[r²SCAN] scandium trialuminide (space group #166): ratio of absorption cross-section to particle volume for a small sphere suspended in water at wavelengths of 400 to 700 nm = 11 μm²/μm³, ratio of absorption cross-section to particle volume for a small sphere suspended in water at wavelengths of 700 to 1350 nm = 4.0 μm²/μm³